According to HSE06, PbMgKCs (No. 40) has a calculated minimum direct band gap of 0.441 eV.

At the HSE06 level, C13H11Br2N2Sb (Cm) (+0.8% biaxial strain in the (001) plane) shows a calculated minimum direct band gap of 2.998 eV, a strain-induced change in total energy of 0.005 meV per atom and a mean in-plane stress (negative in compression) of 0.031 GPa.

At the PBEsol+D3 level, SNF3 (No. 62) shows a calculated minimum direct band gap of 4.706 eV.

According to TASK, Zn2Cd3STe4 (No. 8) has a calculated minimum direct band gap of 1.982 eV.

At the TASK level, TiHfYKO6 (No. 216) shows a calculated minimum direct band gap of 3.285 eV.

According to mBEEF, Al5InP3Sb3 (No. 156) ((0001) in-plane biaxial strain of -1.6%) (remark: doubtful: the gap is so narrow that the bands may be crossed or inverted) has a calculated minimum direct band gap of 0.192 eV.

At the HSE06 level, SnPb2SiAs4 (No. 82) (same cell size and shape as Pb2SnSiP4) shows a calculated minimum direct band gap of 0.773 eV.

According to HSE06, Hg2Mg3SSe4 (R3m) (+0.8% uniaxial strain along [0001]) has a calculated minimum direct band gap of 1.047 eV, a strain-induced change in total energy of 0.153 meV per atom and a uniaxial tensile stress (negative in compression) of 0.526 GPa.

According to PBEsol, Pb2Zn3Te5 (R3m) (at 3 GPa) has a calculated minimum direct band gap of 0.882 eV.

According to LDA, a 2D form of SnS2 has a calculated minimum direct band gap of 1.705 eV.

According to PBEsol, YScSe2O6F2 (Pm) (+1.6% biaxial strain in the (010) plane) has a calculated minimum direct band gap of 3.747 eV.

According to PBE0, CsKAs3 (Fmmm) has a calculated minimum direct band gap of 1.540 eV.

At the evGW0@r2SCAN level, C17H10FN3O2 (No. 2) shows a calculated minimum direct band gap of 4.367 eV.

At the HSE06 level, Ca2OS (No. 59) shows a calculated minimum direct band gap of 3.530 eV.

According to HSE06, wolframite-type TaGaO4 has a calculated minimum direct band gap of 5.317 eV and a 50th-percentile optical transition energy of 10.26 eV.

At the HSE06 level, Ca2SrTe3 (No. 164) shows a calculated minimum direct band gap of 3.375 eV and a 50th-percentile optical transition energy of 5.846 eV.